Ti substitution for Si at the (110) TB in MnP-type NiSi, preferred segregation site, areal solute density 1/0.68 nm⁻² | r2SCAN meta-GGA | shortest Ti–Ni interatomic distance involving the solute: 2.42 Å | shortest Ti–Si interatomic distance involving the solute: 2.49 Å | QTAIM charge of the Ti solute: 1.42 e | V_Vor(Ti solute): 12.9 Å^3